Relaxed structures from a DFT study of interstitial O in amorphous Ga-Zn oxide (Ga:Zn = 1:5)

They can include metastable forms and reference structures, such as a clean host or a free molecule. Learned potentials proposed many of the starting structures, and made any amorphous part.

A periodic cell (Ga12O79Zn60), relaxed in r2SCAN:
151
Lattice="12.2873 0 0 0 12.2873 0 0 0 12.2873" pbc="T T T"
Zn 8.328 0.597 0.14
O 7.111 8.568 0.087
Zn 10.065 3.323 0.213
Zn 11.387 5.903 0.213
Zn 11.486 0.799 0.332
Zn 2.398 11.973 0.345
O 0.998 6.277 0.427
O 9.76 7.072 0.386
O 4.941 10.998 0.469
Zn 3.831 9.565 0.695
O 3.628 1.162 0.938
O 8.651 2.316 1.04
O 4.172 6.064 1.018
O 12.227 8.904 1.046
Zn 8.729 5.553 1.136
O 1.701 3.456 1.241
Zn 2.427 5.227 1.333
O 10.644 11.604 1.349
Zn 9.244 10.306 1.351
O 7.683 11.504 1.383
O 10.584 4.725 1.569
Zn 1.402 7.72 1.606
Zn 5.54 4.777 1.711
Zn 10.674 7.987 1.853
Zn 4.731 12.172 1.949
O 7.133 5.974 2.034
Zn 7.204 8.017 1.977
O 2.956 8.639 2.013
Zn 12.173 10.585 2.004
O 1.653 11.431 2.081
O 11.836 1.572 2.218
Zn 12.165 3.469 2.202
Zn 2.929 2.365 2.301
O 8.996 8.806 2.589
Zn 4.224 7.221 2.698
O 5.567 8.612 2.725
O 4.41 3.53 2.931
Zn 8.585 2.599 3.01
Zn 10.464 0.323 3.074
O 5.95 0.907 3.054
O 2.442 6.206 3.148
Ga 7.388 12.021 3.192
Zn 0.853 0.486 3.316
Zn 2.449 10.077 3.257
O 11.161 7.085 3.519
O 4.059 11.171 3.602
O 8.769 0.763 3.725
O 7.067 3.56 3.728
Zn 10.52 5.187 3.717
O 0.252 4.534 3.771
O 11.789 11.36 3.807
Ga 5.63 2.495 3.932
O 2.259 1.619 4.007
O 10.069 3.331 4.019
Zn 7.08 5.495 4.008
Zn 3.612 4.935 4.11
Zn 0.718 6.474 4.08
Ga 5.275 9.807 4.067
O 5.192 6.053 4.302
Zn 9.498 7.994 4.318
O 6.951 10.577 4.26
O 1.46 9.038 4.501
O 8.728 6.215 4.711
Zn 1.143 3.17 4.811
Zn 3.443 0.298 4.922
Zn 0.338 10.366 5.242
O 4.612 8.908 5.519
O 4.892 1.95 5.594
Ga 10.42 2.588 5.618
O 2.749 4.061 5.615
O 0.784 6.69 6.005
Zn 5.074 7.057 5.956
O 1.047 12.161 6.036
Zn 2.246 8.297 6.098
O 9.026 8.752 6.139
Zn 7.569 10.196 6.051
O 10.238 0.768 6.234
O 12.124 2.872 6.205
O 4.098 11.606 6.51
O 8.821 2.893 6.598
Zn 8.358 6.686 6.574
O 7.368 12.109 6.605
Ga 3.758 2.933 6.716
Zn 2.192 5.512 6.77
Zn 5.59 0.456 6.927
O 11.501 10.424 6.869
Ga 11.732 12.267 6.946
Ga 8.578 1.067 7.068
Zn 11.639 6.219 7.107
O 3.409 6.96 7.083
O 6.535 6.612 7.198
Zn 4.565 9.799 7.269
Zn 2.316 11.573 7.367
Ga 10.175 9.337 7.474
O 2.05 9.605 7.533
O 2.612 1.846 7.637
O 9.818 5.716 7.596
O 6.601 9.495 7.63
Zn 0.727 2.36 7.821
O 4.304 4.114 8.003
Ga 9.095 4.009 8.062
O 0.907 5.223 8.223
O 11.249 7.988 8.165
Zn 5.913 5.055 8.286
O 11.973 0.798 8.622
Zn 0.521 9.137 8.595
O 5.394 1.019 8.771
Zn 6.156 7.866 8.783
O 9.432 10.37 8.821
O 8.409 1.143 8.898
O 7.549 4.279 8.925
Zn 7.509 10.435 8.936
O 10.458 3.235 8.975
O 1.084 3.963 9.017
Zn 3.225 7.356 9.004
O 4.43 8.92 9.08
Zn 3.535 1.166 9.289
O 2.558 11.776 9.309
Zn 10.318 6.779 9.4
Zn 3.108 4.072 9.544
Zn 10.244 1.469 9.627
Ga 6.84 0.775 9.843
O 8.577 7.373 9.927
Zn 3.096 9.997 9.939
O 5.884 6.311 9.99
O 1.557 8.233 10.035
Zn 0.763 12.105 9.979
Zn 11.692 4.047 10.144
O 12.015 10.409 10.157
Zn 7.702 5.62 10.334
O 3.066 5.847 10.297
O 11.604 5.923 10.546
Ga 10.221 10.838 10.46
O 7.155 11.336 10.51
O 3.116 2.508 10.694
Zn 1.245 6.439 10.725
O 9.991 0.299 11.147
O 6.626 1.523 11.504
Zn 4.72 5.798 11.452
Zn 0.691 9.341 11.539
Ga 8.697 8.158 11.576
O 0.928 0.592 11.729
O 11.705 2.843 11.666
O 8.623 4.595 11.701
O 2.436 10.208 11.749
O 9.585 9.74 11.751
Zn 1.469 2.468 11.86
Zn 4.664 2.222 11.951
Zn 7.295 3.257 12.032
O 5.502 3.974 12.2
Zn 6.638 10.445 12.174

A periodic cell (Ga12O79Zn60), relaxed in HSE06:
151
Lattice="12.2873 0 0 0 12.2873 0 0 0 12.2873" pbc="T T T"
Zn 8.316 0.605 0.139
O 7.126 8.573 0.09
Zn 10.053 3.331 0.207
Zn 11.394 5.905 0.205
Zn 11.491 0.798 0.328
Zn 2.403 11.974 0.339
O 1.001 6.287 0.432
O 9.775 7.078 0.392
O 4.944 10.984 0.49
Zn 3.821 9.555 0.672
O 3.639 1.161 0.934
O 8.646 2.32 1.036
O 4.175 6.064 1.017
Zn 8.733 5.563 1.119
O 12.248 8.892 1.078
O 1.722 3.453 1.23
Zn 2.426 5.232 1.318
Zn 9.242 10.313 1.348
O 10.659 11.593 1.342
O 7.688 11.512 1.386
O 10.588 4.723 1.56
Zn 5.54 4.781 1.707
Zn 1.41 7.699 1.666
Zn 10.683 7.986 1.867
O 7.14 5.97 2.03
Zn 7.215 8.018 1.976
O 2.972 8.64 2.012
Zn 12.186 10.588 2.009
Zn 4.734 12.172 1.953
O 1.671 11.423 2.076
O 11.838 1.575 2.207
Zn 12.184 3.468 2.163
Zn 2.941 2.362 2.297
O 9.012 8.81 2.591
Zn 4.236 7.227 2.688
O 5.586 8.611 2.735
O 4.41 3.532 2.934
Zn 8.576 2.595 3.016
Zn 10.472 0.322 3.057
O 5.954 0.909 3.062
O 2.406 6.218 3.128
Ga 7.393 12.027 3.193
Zn 0.86 0.489 3.283
Zn 2.475 10.074 3.257
O 11.153 7.06 3.526
O 4.079 11.17 3.611
O 8.778 0.759 3.71
O 7.058 3.559 3.732
Zn 10.527 5.163 3.69
O 0.253 4.493 3.761
O 11.799 11.377 3.801
Ga 5.626 2.498 3.929
O 2.263 1.609 4.001
O 10.051 3.331 4.035
Zn 7.067 5.495 4.001
Zn 3.593 4.946 4.088
Zn 0.696 6.414 4.103
Ga 5.299 9.81 4.062
O 5.169 6.061 4.289
Zn 9.489 7.98 4.318
O 6.968 10.583 4.254
O 1.475 9.079 4.524
O 8.696 6.227 4.721
Zn 1.143 3.145 4.819
Zn 3.46 0.296 4.92
Zn 0.33 10.393 5.241
O 4.669 8.924 5.526
O 4.889 1.962 5.59
Ga 10.411 2.591 5.626
O 2.746 4.069 5.601
Zn 5.063 7.064 5.947
O 0.776 6.683 6.01
Zn 2.195 8.297 6.126
O 9.028 8.755 6.147
Zn 7.57 10.203 6.054
O 1.029 12.174 6.064
O 10.228 0.778 6.244
O 12.111 2.871 6.207
O 4.092 11.611 6.523
O 8.819 2.895 6.609
Zn 8.352 6.693 6.58
O 7.359 12.127 6.584
Ga 3.757 2.95 6.7
Zn 2.194 5.514 6.769
Zn 5.584 0.469 6.926
O 11.472 10.433 6.854
Ga 11.712 12.264 6.953
Ga 8.566 1.072 7.061
Zn 11.642 6.212 7.131
O 3.396 6.971 7.075
O 6.522 6.618 7.195
Zn 4.602 9.808 7.264
Zn 2.306 11.544 7.36
Ga 10.175 9.334 7.474
O 2.617 1.875 7.629
O 9.813 5.712 7.604
O 2.015 9.594 7.569
O 6.622 9.511 7.653
Zn 0.729 2.345 7.809
O 4.301 4.124 7.986
Ga 9.088 4.011 8.067
O 0.911 5.202 8.225
O 11.241 7.987 8.168
Zn 5.911 5.062 8.286
O 11.963 0.795 8.623
Zn 0.499 9.126 8.641
O 5.396 1.023 8.771
Zn 6.141 7.868 8.774
O 9.458 10.361 8.837
O 8.4 1.118 8.887
O 7.542 4.281 8.921
O 10.427 3.232 8.999
O 1.068 3.974 8.993
Zn 3.217 7.359 9.001
Zn 7.545 10.443 8.953
O 4.424 8.921 9.068
Zn 3.533 1.166 9.265
O 2.546 11.787 9.299
Zn 10.319 6.775 9.407
Zn 3.099 4.063 9.523
Zn 10.23 1.451 9.609
Ga 6.834 0.773 9.841
O 8.59 7.369 9.95
Zn 3.077 10.002 9.906
O 5.881 6.317 9.99
Zn 0.759 12.104 9.982
Zn 11.687 4.034 10.14
O 1.557 8.221 10.055
O 12.023 10.404 10.183
Zn 7.697 5.625 10.324
O 3.067 5.834 10.288
O 11.61 5.911 10.541
Ga 10.235 10.835 10.476
O 7.138 11.341 10.513
O 3.121 2.506 10.681
Zn 1.254 6.432 10.742
O 9.992 0.295 11.145
Zn 4.714 5.787 11.446
O 6.628 1.529 11.491
Ga 8.709 8.159 11.589
Zn 0.71 9.334 11.566
O 0.931 0.593 11.728
O 11.711 2.858 11.682
O 8.614 4.599 11.697
O 2.448 10.212 11.73
O 9.589 9.738 11.754
Zn 4.664 2.224 11.939
Zn 1.478 2.461 11.856
Zn 7.292 3.259 12.034
O 5.502 3.974 12.203
Zn 6.637 10.448 12.181

A periodic cell (Ga12O79Zn60, charge -1, net moment 1 μB), relaxed in r2SCAN:
151
Lattice="12.2873 0 0 0 12.2873 0 0 0 12.2873" pbc="T T T"
O 7.11 8.597 0.113
Zn 8.38 0.615 0.168
Zn 9.99 3.342 0.248
Zn 11.381 5.936 0.194
Zn 11.501 0.855 0.301
O 0.998 6.282 0.307
Zn 2.39 12.028 0.32
O 9.743 7.087 0.408
O 4.96 10.991 0.503
Zn 3.803 9.591 0.661
O 3.655 1.138 0.98
O 1.669 3.436 1.037
O 4.163 6.06 1.004
O 8.6 2.332 1.131
O 12.244 8.886 1.058
Zn 2.412 5.208 1.199
Zn 8.714 5.585 1.165
Zn 9.272 10.321 1.334
O 10.665 11.632 1.333
O 7.703 11.506 1.387
O 10.605 4.731 1.556
Zn 1.431 7.665 1.55
Zn 5.526 4.786 1.74
Zn 10.684 7.996 1.865
Zn 7.204 8.054 2
O 2.957 8.638 1.98
Zn 12.177 10.591 1.978
Zn 4.702 12.142 1.999
Zn 12.225 3.467 2.121
O 7.113 6.006 2.053
O 1.658 11.43 2.053
O 11.841 1.588 2.216
Zn 2.864 2.396 2.213
O 9.014 8.833 2.6
Zn 4.217 7.221 2.672
O 5.567 8.606 2.775
O 4.345 3.537 2.922
Zn 10.469 0.343 3.062
O 5.946 0.911 3.056
Zn 8.563 2.603 3.105
O 2.386 6.202 3.056
Zn 2.426 10.058 3.232
Ga 7.385 12.027 3.184
Zn 0.859 0.489 3.285
O 11.144 7.04 3.518
O 4.02 11.163 3.632
O 8.773 0.745 3.744
O 7.01 3.58 3.723
O 0.288 4.473 3.735
Zn 10.562 5.144 3.675
O 11.798 11.365 3.787
Ga 5.575 2.501 3.908
O 2.251 1.643 3.969
Zn 7.025 5.518 4.019
O 10.067 3.342 4.085
Zn 3.527 4.947 4.086
Zn 0.711 6.43 4.06
Ga 5.246 9.81 4.102
O 5.122 6.053 4.288
Zn 9.489 7.976 4.316
O 6.911 10.613 4.285
O 1.452 9.034 4.499
O 8.657 6.247 4.715
Zn 1.146 3.135 4.85
Zn 3.385 0.307 4.947
Zn 0.343 10.379 5.231
O 4.565 8.89 5.533
O 4.875 1.954 5.58
O 2.724 4.103 5.64
Ga 10.468 2.625 5.692
O 0.778 6.688 5.97
Zn 5.03 7.031 5.964
Zn 7.597 10.205 6.042
O 1.094 12.158 6.003
Zn 2.246 8.286 6.098
O 9.046 8.778 6.125
O 10.283 0.794 6.244
O 12.178 2.883 6.297
O 4.133 11.607 6.507
O 8.818 2.894 6.602
Zn 8.332 6.705 6.575
Ga 3.748 2.945 6.708
O 7.441 12.087 6.698
Zn 5.639 0.46 6.884
Zn 2.119 5.483 6.881
O 11.52 10.465 6.857
Ga 11.793 0.024 6.955
Ga 8.647 1.073 7.135
O 3.381 6.934 7.093
Zn 11.678 6.257 7.184
O 6.507 6.605 7.195
Zn 4.571 9.793 7.276
Zn 2.341 11.578 7.364
Ga 10.193 9.38 7.454
O 2.052 9.608 7.525
O 2.618 1.839 7.613
O 9.797 5.76 7.579
O 6.6 9.473 7.599
Zn 0.741 2.446 8.011
Ga 9.1 4.034 8.049
O 4.298 4.112 8.002
O 11.237 8.028 8.175
Zn 5.904 5.043 8.295
O 0.842 5.463 8.318
O 11.988 0.775 8.645
Zn 0.534 9.144 8.606
O 5.479 1.021 8.726
O 10.523 3.262 8.85
Zn 6.182 7.862 8.79
O 9.428 10.374 8.81
O 7.562 4.303 8.927
Zn 7.501 10.463 8.878
O 8.487 1.202 8.956
Zn 3.269 7.315 9.025
O 4.441 8.904 9.082
Zn 3.616 1.141 9.236
O 2.59 11.769 9.295
Zn 10.242 6.812 9.367
Zn 3.091 4.009 9.551
O 1.182 3.418 9.671
Ga 6.899 0.789 9.836
Zn 10.337 1.582 9.774
O 8.51 7.4 9.933
Zn 3.085 9.977 9.919
O 5.867 6.3 9.99
O 1.563 8.22 10.035
Zn 0.79 12.091 9.975
Zn 11.7 4.094 10.077
O 12.022 10.401 10.165
O 3.076 5.807 10.291
Zn 7.676 5.618 10.359
Ga 10.222 10.838 10.446
O 11.485 5.939 10.54
Zn 1.174 6.345 10.497
O 7.12 11.321 10.467
O 3.382 2.413 10.683
O 9.949 0.256 11.158
Zn 4.709 5.741 11.444
O 6.696 1.503 11.517
Zn 1.497 2.541 11.515
O 11.398 2.676 11.514
Zn 0.7 9.3 11.534
Ga 8.682 8.168 11.588
O 0.952 0.66 11.69
O 8.57 4.626 11.744
O 9.606 9.726 11.746
O 2.42 10.242 11.726
Zn 4.76 2.139 11.995
Zn 7.288 3.251 12.116
Zn 6.65 10.478 12.158
O 5.507 3.956 12.257

A periodic cell (Ga12O79Zn60, charge -1, net moment 1 μB), relaxed in HSE06:
151
Lattice="12.2873 0 0 0 12.2873 0 0 0 12.2873" pbc="T T T"
O 7.134 8.593 0.114
Zn 8.363 0.621 0.17
Zn 11.385 5.936 0.193
Zn 11.509 0.852 0.293
Zn 9.959 3.335 0.26
O 0.998 6.294 0.337
Zn 2.394 12.028 0.314
O 9.761 7.085 0.425
O 4.963 10.969 0.519
Zn 3.793 9.577 0.64
O 3.671 1.134 0.966
O 1.699 3.432 1.012
O 4.167 6.063 1.007
O 8.572 2.334 1.141
Zn 8.715 5.589 1.149
O 12.259 8.877 1.088
Zn 2.416 5.214 1.197
Zn 9.272 10.328 1.332
O 10.678 11.624 1.324
O 7.706 11.508 1.394
O 10.621 4.713 1.541
Zn 1.433 7.658 1.619
Zn 5.526 4.791 1.731
Zn 10.692 7.993 1.889
Zn 7.218 8.049 1.999
O 2.974 8.641 1.987
Zn 12.187 10.596 1.981
O 1.673 11.421 2.047
Zn 4.714 12.142 1.992
Zn 12.262 3.45 2.073
O 7.121 5.996 2.054
O 11.85 1.585 2.207
Zn 2.882 2.387 2.201
O 9.032 8.837 2.603
Zn 4.231 7.229 2.667
O 5.589 8.604 2.781
O 4.351 3.534 2.916
Zn 10.479 0.342 3.045
O 2.358 6.21 3.044
O 5.951 0.909 3.065
Zn 8.551 2.599 3.124
Zn 2.452 10.062 3.236
Ga 7.391 12.029 3.19
Zn 0.867 0.484 3.262
O 11.13 7.002 3.527
Zn 10.614 5.095 3.621
O 4.046 11.163 3.634
O 8.783 0.74 3.73
O 7.002 3.578 3.748
O 0.311 4.428 3.712
O 11.804 11.377 3.78
Ga 5.573 2.501 3.905
O 2.259 1.629 3.957
Zn 7.005 5.516 4.019
O 10.055 3.343 4.102
Zn 3.516 4.947 4.057
Zn 0.697 6.379 4.078
Ga 5.27 9.811 4.093
O 5.095 6.062 4.278
Zn 9.466 7.958 4.319
O 6.928 10.613 4.28
O 1.462 9.077 4.517
O 8.584 6.291 4.749
Zn 3.422 0.31 4.933
Zn 1.147 3.1 4.858
Zn 0.33 10.407 5.234
O 4.603 8.908 5.532
O 4.869 1.96 5.574
O 2.726 4.095 5.615
Ga 10.464 2.633 5.704
O 0.768 6.674 5.971
Zn 5.019 7.045 5.954
Zn 7.601 10.219 6.048
O 1.067 12.174 6.028
Zn 2.21 8.302 6.115
O 9.046 8.79 6.138
O 10.278 0.809 6.253
O 12.168 2.902 6.304
O 4.125 11.616 6.516
O 8.816 2.901 6.61
Zn 8.308 6.729 6.601
Ga 3.747 2.955 6.695
O 7.437 12.116 6.653
Zn 2.146 5.492 6.83
Zn 5.638 0.468 6.88
O 11.493 10.475 6.853
Ga 11.771 0.024 6.968
Ga 8.638 1.082 7.125
Zn 11.642 6.264 7.146
O 3.365 6.958 7.084
O 6.477 6.616 7.205
Zn 4.6 9.807 7.268
Zn 2.329 11.564 7.352
Ga 10.193 9.377 7.459
O 2.617 1.864 7.604
O 9.787 5.76 7.585
O 6.611 9.491 7.62
O 2.019 9.607 7.556
Zn 0.736 2.44 8.017
O 4.285 4.132 7.976
Ga 9.091 4.037 8.051
O 11.235 8.021 8.168
Zn 5.896 5.049 8.303
O 0.872 5.495 8.301
Zn 0.512 9.136 8.642
O 11.974 0.774 8.651
O 5.486 1.019 8.72
Zn 6.135 7.863 8.782
O 9.444 10.355 8.832
O 8.479 1.176 8.943
O 10.498 3.264 8.864
O 7.555 4.306 8.921
Zn 7.53 10.445 8.91
Zn 3.232 7.33 9.018
O 4.423 8.909 9.071
Zn 3.618 1.146 9.209
O 2.579 11.785 9.283
Zn 10.273 6.797 9.376
Zn 3.075 4.014 9.528
O 1.165 3.444 9.66
Ga 6.896 0.78 9.832
Zn 10.319 1.57 9.769
Zn 3.07 9.995 9.892
O 5.872 6.308 9.997
O 8.553 7.383 9.961
Zn 0.785 12.093 9.975
Zn 11.677 4.053 10.117
O 1.553 8.207 10.052
O 12.026 10.4 10.186
Zn 7.681 5.625 10.346
O 3.082 5.809 10.289
O 11.514 5.915 10.543
Ga 10.229 10.833 10.463
O 7.097 11.318 10.472
Zn 1.198 6.346 10.572
O 3.403 2.422 10.654
O 9.931 0.242 11.157
Zn 4.709 5.739 11.441
O 6.701 1.508 11.501
Zn 1.54 2.531 11.486
O 11.353 2.648 11.524
Ga 8.705 8.162 11.602
Zn 0.711 9.3 11.557
O 0.962 0.667 11.684
O 8.561 4.626 11.743
O 2.428 10.242 11.711
O 9.621 9.716 11.754
Zn 4.764 2.143 11.974
Zn 7.28 3.252 12.113
Zn 6.649 10.471 12.169
O 5.506 3.959 12.256

A periodic cell (Ga12O79Zn60, charge -1, net moment 1 μB), relaxed in HSE06:
151
Lattice="12.2873 0 0 0 12.2873 0 0 0 12.2873" pbc="T T T"
Zn 10.123 3.339 0.038
O 7.159 8.559 0.028
Zn 8.306 0.58 0.214
O 9.838 6.982 0.152
O 1.05 6.301 0.303
O 4.961 10.946 0.463
Zn 2.075 12.064 0.555
Zn 3.708 9.662 0.711
Zn 11.476 0.621 0.758
O 3.485 1.121 0.987
O 8.793 2.312 0.984
Zn 8.774 5.549 1.012
O 4.181 6.08 1.008
O 12.114 8.916 1.015
O 1.702 3.497 1.298
Zn 2.408 5.272 1.317
Zn 9.235 10.284 1.341
Zn 1.364 7.821 1.356
O 7.653 11.467 1.398
O 10.612 4.754 1.52
Zn 5.532 4.776 1.693
Zn 10.649 7.778 1.73
O 10.578 11.578 1.777
O 7.158 5.943 1.912
Zn 7.202 7.983 1.937
Zn 4.695 12.164 1.899
O 2.906 8.608 1.997
Zn 12.088 3.478 2.237
Zn 2.945 2.424 2.34
Zn 12.008 10.348 2.328
O 1.369 11.382 2.318
O 11.977 1.577 2.407
O 9.013 8.699 2.451
Zn 4.208 7.216 2.663
O 5.591 8.567 2.776
O 5.89 0.889 3.039
Zn 8.794 2.534 2.991
O 4.502 3.54 2.952
O 2.43 6.091 3.176
Ga 7.327 12.027 3.172
Zn 2.364 9.996 3.329
O 11.257 7.115 3.501
O 4.017 11.064 3.528
Zn 0.846 0.552 3.622
O 7.205 3.515 3.592
Zn 10.307 5.398 3.684
O 8.714 0.715 3.754
O 0.482 4.552 3.765
Zn 10.361 12.024 3.781
Ga 5.746 2.498 3.929
Zn 7.127 5.463 3.891
O 10.246 3.48 3.956
O 2.419 1.716 4.059
Zn 0.854 6.83 4.143
Ga 5.247 9.772 4.087
O 11.117 10.186 4.081
Zn 3.686 4.935 4.153
Zn 9.915 8.58 4.229
O 5.259 6.06 4.274
O 6.879 10.64 4.335
O 8.747 6.26 4.542
O 1.507 8.751 4.526
Zn 3.259 0.04 4.918
Zn 1.384 3.179 4.884
O 1.364 11.825 5.298
O 10.981 0.749 5.393
Zn 0.389 10.118 5.41
Ga 10.637 2.563 5.471
O 4.573 8.903 5.572
O 5.283 2.13 5.707
O 2.913 4.124 5.72
Zn 5.116 7.053 5.934
O 0.885 6.54 6.113
O 9.052 8.82 6.082
Zn 7.534 10.179 6.072
O 12.227 3.146 6.166
Zn 2.438 8.26 6.21
Zn 8.432 6.753 6.347
O 9.118 2.702 6.617
O 4.12 11.603 6.555
Ga 3.99 2.975 6.721
Zn 11.545 6.44 6.878
O 11.46 10.518 6.922
Ga 11.433 0.053 7.042
Zn 5.56 0.513 6.967
O 7.416 12.061 7.003
Zn 2.13 5.38 7.061
O 6.648 6.666 7.094
O 3.48 6.831 7.141
O 1.808 9.728 7.294
Zn 2.182 11.712 7.337
O 9.889 5.75 7.437
Zn 4.596 9.861 7.361
Ga 8.531 1.139 7.491
O 2.839 1.776 7.459
Ga 10.118 9.431 7.479
Zn 0.999 2.47 7.648
O 6.605 9.487 7.663
Ga 9.276 4.027 7.952
O 0.488 0.654 8.122
O 4.468 4.059 8.11
Zn 6.017 5.095 8.143
O 11.23 8.065 8.051
O 10.051 0.392 8.184
O 1.356 4.222 8.537
Zn 0.476 9.263 8.583
O 7.72 4.478 8.692
Zn 6.662 7.856 8.752
Zn 7.446 10.774 8.768
O 5.287 0.921 8.864
O 9.269 10.109 8.943
Zn 3.841 7.214 9.03
O 10.521 3.281 9.053
O 4.351 9.039 9.13
O 8.013 1.705 9.183
Zn 3.438 1.144 9.281
Zn 10.307 6.861 9.294
O 2.53 11.733 9.364
Zn 3.094 4.092 9.52
Zn 12.044 4.219 9.694
Zn 9.939 1.621 9.785
O 5.872 6.366 9.886
O 8.526 7.375 9.862
Ga 6.635 0.859 10.044
Zn 0.745 12.229 9.98
O 1.424 8.51 10.124
Zn 2.953 9.97 10.058
O 11.895 10.616 10.105
Zn 7.718 5.564 10.271
O 3.12 5.909 10.282
O 11.753 6.071 10.252
Ga 10.089 10.949 10.395
O 7.207 11.431 10.514
Zn 1.35 6.676 10.641
O 2.999 2.528 10.689
O 9.915 0.351 11.252
Zn 4.762 5.775 11.444
Ga 8.753 8.199 11.517
Zn 0.467 9.552 11.542
O 11.874 3.542 11.569
O 8.543 4.506 11.64
O 9.629 9.789 11.747
O 0.677 0.732 11.79
O 6.425 1.481 11.751
Zn 1.333 2.601 11.88
O 2.249 10.359 11.906
Zn 4.5 2.239 11.991
Zn 7.24 3.195 12.131
Zn 6.636 10.421 12.109
O 5.448 3.976 12.169
Zn 11.524 5.63 12.215

A periodic cell (Ga12O79Zn60, charge -2), relaxed in r2SCAN:
151
Lattice="12.2873 0 0 0 12.2873 0 0 0 12.2873" pbc="T T T"
Zn 10.159 3.308 0.043
O 7.135 8.524 0.031
O 9.836 6.97 0.133
Zn 8.288 0.533 0.201
O 1.066 6.306 0.327
O 4.943 10.97 0.426
Zn 3.614 9.755 0.615
Zn 1.998 12.131 0.592
Zn 11.422 0.657 0.751
O 3.451 1.139 1.016
O 8.819 2.258 0.955
O 4.226 6.102 0.975
O 12.054 8.973 0.978
Zn 8.81 5.523 1.061
O 1.746 3.538 1.284
Zn 9.245 10.274 1.345
Zn 2.446 5.31 1.381
Zn 1.274 7.853 1.365
O 7.627 11.425 1.39
O 10.62 4.729 1.485
Zn 5.569 4.797 1.724
Zn 10.629 7.766 1.707
O 10.552 11.604 1.794
O 2.836 8.694 1.903
Zn 4.658 12.156 1.893
O 7.195 5.946 1.955
Zn 7.194 7.962 1.957
Zn 12.165 3.533 2.278
Zn 11.986 10.365 2.338
O 1.332 11.427 2.344
O 12 1.627 2.36
Zn 2.916 2.448 2.39
O 8.988 8.695 2.449
Zn 4.146 7.32 2.552
O 5.574 8.532 2.817
O 4.501 3.547 2.941
O 5.869 0.872 3.018
Zn 8.806 2.468 2.951
O 2.66 6.195 3.206
Ga 7.294 11.992 3.164
Zn 2.325 10.017 3.323
O 11.328 7.189 3.425
O 7.214 3.478 3.486
O 3.988 11.071 3.529
Zn 0.777 0.609 3.662
O 0.328 4.728 3.739
Zn 10.597 5.322 3.732
O 8.684 0.665 3.767
Zn 10.312 11.957 3.832
Ga 5.749 2.498 3.901
Zn 7.313 5.397 3.932
O 10.134 3.419 3.97
O 2.338 1.787 4.105
Zn 0.916 6.692 4.085
Ga 5.204 9.768 4.111
O 11.095 10.156 4.088
Zn 3.825 4.982 4.198
Zn 9.928 8.478 4.221
O 6.844 10.621 4.348
O 5.498 5.867 4.5
O 8.944 6.247 4.547
O 1.517 8.732 4.503
Zn 1.261 3.416 4.807
Zn 3.215 0.093 4.907
O 1.335 11.82 5.3
O 10.961 0.727 5.403
Zn 0.385 10.082 5.392
Ga 10.603 2.55 5.471
O 4.559 8.873 5.592
O 5.268 2.112 5.678
O 2.89 4.16 5.697
Zn 5.175 7.044 5.961
O 0.923 6.557 6.117
O 9.04 8.805 6.07
Zn 7.524 10.153 6.076
O 12.174 3.17 6.192
Zn 2.444 8.229 6.182
Zn 8.476 6.721 6.327
O 4.106 11.595 6.52
O 9.092 2.669 6.652
Ga 3.965 2.986 6.671
Zn 11.573 6.385 6.856
O 11.466 10.499 6.922
Zn 5.544 0.503 6.952
O 7.401 12.039 7.019
Ga 11.421 0.04 7.057
Zn 2.169 5.4 7.089
O 6.728 6.671 7.13
O 3.523 6.838 7.165
O 1.83 9.713 7.286
Zn 2.165 11.715 7.314
O 2.844 1.773 7.445
Zn 4.549 9.856 7.372
Ga 8.52 1.11 7.536
O 9.92 5.725 7.462
Ga 10.113 9.405 7.466
Zn 1.005 2.469 7.591
O 6.573 9.469 7.66
Ga 9.279 4.008 7.97
O 11.238 8.042 8.037
O 0.486 0.661 8.11
O 4.478 4.049 8.084
Zn 6.027 5.09 8.112
O 10.049 0.36 8.234
O 1.379 4.215 8.524
Zn 0.478 9.249 8.558
O 7.715 4.457 8.709
Zn 6.76 7.842 8.754
Zn 7.395 10.752 8.779
O 5.279 0.886 8.861
O 9.23 10.071 8.925
O 10.522 3.275 9.086
Zn 3.906 7.224 9.051
O 8.009 1.687 9.23
O 4.324 9.074 9.155
Zn 3.431 1.16 9.277
Zn 10.324 6.841 9.294
O 2.516 11.751 9.331
Zn 3.116 4.094 9.514
Zn 12.076 4.213 9.674
Zn 9.946 1.631 9.833
O 5.876 6.362 9.872
O 8.529 7.352 9.855
Zn 2.907 9.991 10.043
Zn 0.736 12.252 9.979
Ga 6.611 0.842 10.068
O 1.399 8.526 10.139
O 11.872 10.63 10.057
Zn 7.715 5.535 10.297
O 3.133 5.91 10.275
O 11.78 6.071 10.254
Ga 10.062 10.947 10.357
O 7.209 11.411 10.533
O 3.013 2.533 10.691
Zn 1.373 6.684 10.656
O 9.908 0.331 11.262
Zn 4.787 5.767 11.436
O 11.899 3.559 11.55
Ga 8.742 8.185 11.518
Zn 0.408 9.582 11.522
O 8.546 4.49 11.664
O 9.601 9.795 11.732
O 0.634 0.776 11.772
O 6.403 1.461 11.782
Zn 1.344 2.63 11.883
O 2.157 10.472 11.857
Zn 4.485 2.254 12.034
Zn 6.62 10.381 12.121
Zn 7.25 3.172 12.153
O 5.463 3.971 12.188
Zn 11.546 5.611 12.216
